Computed values

* reaction chain-C6* → CCCCC* + C* on Ni-terminated δ-Ni2Si(100) (axes b < a < c), chain-C6: a chain of bare carbon atoms: optB88-vdW//rev-vdW-DF2 (remark: not checked against measurements) ΔE_r (each adsorbed species calculated separately) 1.01 eV
* cyclo[CH₂CH₂CH₂CH₂CH₂]* → cyclo[CH₂CH₂CH₂CH₂CH]* + H* on Si-terminated IrSi(011) (b < a < c): rev-vdW-DF2 (remark: not checked against measurements) ΔE_r (each adsorbed species calculated separately) -0.46 eV
* Ir(CH₂CHCH)(CO)₃* dissociation into Ir(CO)₃* and CH₂CHCH* on Ir(211): r²SCAN+rVV10//rev-vdW-DF2 (remark: this method puts whole depositions too far uphill) ΔE_r (each adsorbed species calculated separately) -1.66 eV
* CH₃C(O)₂CHC(CH₃)O* dissociation into CH₃C(CH)O* and CH₃C(O)O* on Cu(111): RPBE//rev-vdW-DF2 (remark: not checked against measurements) ΔE_r (each adsorbed species calculated separately) -1.37 eV